First-principles data

| Compound | Symmetry | Method | Result |
|---|---|---|---|
| NdGaO3 | Pnma | r²SCAN | Fröhlich coupling constant α for electrons 1.71; polaron binding energy for electrons 122 meV; polaron-renormalized electron effective mass 0.66 m_0; α$_{h}$ 4.57; hole polaron stabilization energy 343 meV; mean longitudinal optical phonon energy 70 meV |
| trigonal Cs$_{3}$Sb$_{2}$Cl$_{9}$ | P-3m1 | r²SCAN+rVV10 and r²SCAN | Fröhlich coupling constant α for electrons 3.99; polaron binding energy for electrons 99 meV; polaron-renormalized electron effective mass 2.0 m_0; α$_{h}$ 4.71; hole polaron stabilization energy 119 meV; mean longitudinal optical phonon energy 24 meV |
| Sr$_{5}$N$_{2}$S$_{2}$ | C2/m | r²SCAN+rVV10 and r²SCAN | Fröhlich coupling constant α for electrons 1.37; polaron binding energy for electrons 56 meV; polaron-renormalized electron effective mass 0.41 m_0; α$_{h}$ 3.85; hole polaron stabilization energy 159 meV; effective mass of the hole polaron 6.2 m_0 |
| Na$_{2}$Ta$_{2}$(P$_{2}$O$_{7}$)$_{3}$ | P6$_{3}$/m | r²SCAN | Fröhlich coupling constant α for electrons 4.40; polaron binding energy for electrons 385 meV; polaron-renormalized electron effective mass 5.9 m_0; mean longitudinal optical phonon energy 82 meV |